Calculations on the isolated neutral Cs–Ir diatomic system (energetically most favorable electronic state identified) with scalar-relativistic r2SCAN yield a highest occupied one-electron energy level at an internuclear separation of 0.9 Å of -2.25 eV, a highest occupied one-electron energy level at an internuclear separation of 1 Å of -2.69 eV, a highest occupied one-electron energy level at an internuclear separation of 1.1 Å of -4.05 eV, a highest occupied one-electron energy level at an internuclear separation of 1.2 Å of -5.81 eV, a highest occupied one-electron energy level at an internuclear separation of 1.3 Å of -5.88 eV and a highest occupied one-electron energy level at an internuclear separation of 1.4 Å of -5.65 eV.